{"formula": "Al6 Ta1 Ti1", "sg": "P4/mmm", "case": "biaxial ε_∥ = +0.5%, (001) plane", "xc": "DFT (PBE)", "volume per atom [A^3/atom]": 16}
{"formula": "N7 Sc6 Y1", "sg": "C2/m", "case": "biaxial ε_∥ = +2%, (010) plane", "xc": "TPSS", "volume per atom [A^3/atom]": 12}